non-crystalline InGaZnO<sub>4</sub> formed by cooling at 3 kelvin per picosecond, H atom (of a hydroxyl; nearest O at 0.976 and 2.15 Å; its O has Ga at 1.94 Å (which has 4 O), In at 2.29 Å (5 O), In at 2.59 Å (6 O)) at an O vacancy holding two H (charge +2; as one H on metal and a hydroxyl; the missing O was bonded to 2 In, 1 Ga and 1 Zn; nearest metals Ga at 1.9 Å, Zn at 2.1 Å, In at 2.3 Å, In at 2.5 Å and Zn at 3.3 Å)
functional: r²SCAN
remark: such values missed their lab check, which had only other elements; a learned potential made the glass
quadrupolar coupling C_Q(²H): 0.264 MHz
asymmetry parameter η of the electric field gradient tensor: 0.06